{"compound": "sigma-9 (114)[11̄0] symmetric tilt grain boundary in bcc Mo containing In", "system": "substitutional at a Mo site 1.9 Å from the GB plane, one solute per 0.84 nm²", "method": "r²SCAN", "remark": "this method missed its lab check", "segregation energy relative to a substitutional site in bulk Mo (negative = favorable segregation) [eV]": -0.50}